BiSr3O6 [No. 148], +0.5% uniaxial strain along [0001]
functional: OFR2
remark: doubtful: the average over energy may be far from the value at the Fermi level itself, and can even change the other way
density of states within about 0.2 eV of the Fermi energy: 1.208 states/eV per atom

cubic LAO [No. 221], +2% biaxial strain in the (001) plane, other dimensions held
functional: GW (G₀W₀@PBE)
calculated E_g (direct): 4.749 eV
measured: unstrained LaAlO3 (perovskite, R-3c): band gap = 5.6 eV

Ca4SnSiO8 [Cmmm]
functional: B3LYP
calculated E_g (direct): 5.767 eV

AlInCaSe4 [No. 82], +1% biaxial strain in the (100) plane
functional: OFR2
average electron effective mass: 0.30 m0

RbMgSb [P4/nmm]
functional: PBEsol+D3(BJ)
Debye temperature from elastic constants: 189.1 K

CI3F3Si [No. 12]
functional: r2SCAN+D3(BJ)+SOC
average volume per atom: 29.4 A^3/atom

CuAgHgSnTe4 [I-4], +1.5% biaxial strain in the (001) plane
functional: r²SCAN
c-axis lattice parameter: 12.70 Å
density ρ: 6.379 g cm⁻³
⟨d_NN⟩: 2.676 Å
min. Te–1NN distance: 2.583 Å
longest Te bond length in the first coordination shell: 2.890 Å
strain along the (001) plane normal: -1.329 %

AuYSrS3 [No. 63]
functional: PBEsol
remark: without LO-TO splitting
highest Γ-point phonon frequency: 304 cm^-1

AgRaSF [No. 129], +1.5% uniaxial strain along [001]
functional: PBEsol
m_h* (harmonic average over directions): 0.656 m0
strain energy: 0.572 meV/atom
applied uniaxial stress (σ > 0 for tension): 0.668 GPa

AgHF2 [P63/mmc], +0.8% biaxial strain in the (0001) plane
functional: HISS
average volume per atom: 14.5 A^3/atom

ordered RbMg0.5Cd0.5F3 [No. 225]
functional: r²SCAN
Hill-averaged Poisson ratio: 0.285
polycrystalline longitudinal sound velocity: 5.138 km s⁻¹
shear sound speed (polycrystalline): 2.819 km s⁻¹
Debye temperature from elastic constants: 378.7 K

Ir3Co4 [R3m], +2% uniaxial strain along [1-100]
functional: PBEsol
magnetic moment: 0.96 μ_B/atom

Pt4CoFe [No. 11]
functional: PET-OMat-S (machine-learned potential)
wavenumber of the lowest-lying optical phonon at the Brillouin zone centre (negative if imaginary): 58.82 cm^-1

Cu6Ca2P5 [No. 139], -2.4% biaxial strain in the (001) plane, other dimensions held
functional: CHGNet 0.3.0 (machine-learned potential)
strain energy: 11.01 meV/atom
mean in-plane stress (negative in compression): -5.023 GPa

SnCo4U [No. 216], +0.5% uniaxial strain along [111]
functional: PET-OMat-S (machine-learned potential)
average volume per atom: 14.1 A^3/atom

Y6CuAuAl4 [I4/mmm]
functional: PBEsol
formation energy: -0.46 eV atom⁻¹

Al3PdRh2Hf3 [No. 189]
functional: PET-OMat-S (machine-learned potential)
Hill shear modulus: 53.05 GPa
Young's modulus (Voigt–Reuss–Hill average): 141.4 GPa
C11: 202.7 GPa
C12: 96.38 GPa
C13: 126.3 GPa
C33: 165.2 GPa

InSc4YN6 [No. 10], on the lattice of YSc4GaN6
functional: r²SCAN
⟨d_NN⟩: 2.249 Å
average distance from the In site to its 6 nearest neighbors: 2.331 Å

Al4CoNi2 [No. 166]
functional: PBEsol
density of states within about 0.2 eV of the Fermi energy: 0.757 states/eV per atom
Hill shear modulus: 28.14 GPa
Young's modulus (Voigt–Reuss–Hill average): 78.65 GPa
C11: 154.7 GPa
C12: 108.6 GPa
C13: 116.9 GPa

ordered Cd0.25Zn0.75S0.75Se0.25 [No. 25]
functional: PET-OMAD-S (machine-learned potential)
Hill shear modulus: 27.47 GPa
Young's modulus (Voigt–Reuss–Hill average): 72.66 GPa
Hill-averaged Poisson ratio: 0.323
polycrystalline longitudinal sound velocity: 4.715 km s⁻¹
shear sound speed (polycrystalline): 2.413 km s⁻¹
Debye temperature from elastic constants: 290.4 K

Au2Pb5 [R-3m]
functional: r²SCAN
average volume per atom: 29.2 A^3/atom

A15 AuV3, +1.5% biaxial strain in the (111) plane, other dimensions held
functional: MS-PBEl
density of states within about 0.2 eV of the Fermi energy: 1.592 states/eV per atom
strain energy: 5.936 meV/atom
mean in-plane stress (negative in compression): 5.549 GPa

AtIBr2 [No. 36]
functional: SOGGA11-X
calculated E_g (direct): 2.977 eV

BaSnHf2O6 [Pmm2]
functional: r²SCAN
average electron effective mass: 0.90 m0

FeAlSi2 [Cmcm]
functional: SevenNet-0 (machine-learned potential)
average volume per atom: 12.9 A^3/atom

ZrTiNbSb [I4/mmm]
functional: SOGGA
average volume per atom: 18.9 A^3/atom

Sn4Cu4La3 [No. 217]
functional: HSE06
remark: doubtful: it includes the strain energy of another functional's geometry
formation energy: -0.46 eV atom⁻¹

Al5P2Bi3 [No. 44]
functional: LDA
density of states within about 0.2 eV of the Fermi energy: 0.026 states/eV per atom

ordered Mg0.25Hg0.75S0.5Se0.5 [No. 160], +2% biaxial strain in the (0001) plane
functional: LDA
strain energy: 5.966 meV/atom
mean in-plane stress (negative in compression): 1.900 GPa

Pb2BiTaO6 [C2/m]
functional: PBEsol
average electron effective mass: 0.43 m0

Au2MgCaSi2 [No. 164]
functional: r²SCAN
density ρ: 7.449 g cm⁻³
⟨d_NN⟩: 2.666 Å
lattice constant a: 4.300 Å
c-axis lattice parameter: 7.161 Å
average distance from the Au site to its 7 nearest neighbors: 2.730 Å

Zn3Cd2MgTe6 [No. 8]
functional: HSE06
calculated energy band gap: 1.87 eV